Computed values

According to r²SCAN+rVV10, C₂₂H₂₀F₄I₂N₄O₂ in P-1 has a number of 2p electrons per nitrogen atom in filled states of 3.6, a DOS-weighted average of E − E_VBM over occupied N 2p states of -4.67 eV, a number of 5p electrons per iodine atom in filled states of 4.8, a DOS-weighted average of E − E_VBM over occupied I 5p states of -1.67 eV, a number of 2p electrons per fluorine atom in filled states of 5.2 and a DOS-weighted average of E − E_VBM over occupied F 2p states of -6.38 eV.
At the DFT-r2SCAN level, SrPF₆Cl in R3m shows a me* of 0.55 m_0.
At the DFT-r2SCAN level, Sc3Rh4Ga8 in Fm-3m shows an absorptive part of the interband relative permittivity at 0.5 eV of 80, an absorptive part of the interband relative permittivity at 0.75 eV of 38, an absorptive part of the interband relative permittivity at 1 eV of 22, an absorptive part of the interband relative permittivity at 1.25 eV of 16, an absorptive part of the interband relative permittivity at 1.5 eV of 18 and an absorptive part of the interband relative permittivity at 2 eV of 15.
At the r²SCAN+rVV10 level, PaO2Cl in Cmcm shows a number of 3p electrons per chlorine atom in filled states of 5.3 and a DOS-weighted average of E − E_VBM over occupied Cl 3p states of -1.34 eV.
At the DFT-r2SCAN level, CuRhCa₃ in Pmmn shows a volume per atom of 25.2 Å³ per atom.
At the DFT-r2SCAN level, AlMnZnS₄ in Imma shows a magnitude of CQ(Mn) of 11.0 MHz, a highest Mn NQR frequency of 3.28 MHz, an aluminum electric field gradient (Vzz) of -0.65 ×10²¹ V/m², an asymmetry parameter η of the Al EFG tensor of 0.48, a magnitude of CQ(Al) of 2.29 MHz and a highest Al NQR frequency of 0.659 MHz.
According to DFT-r2SCAN, InCuLu in P-62m has a volume per atom of 19.8 Å³ per atom.
According to DFT-r2SCAN, Zn₃Pt₁₂Mo in P4/mmm has a Mo local moment of 0.46 μB.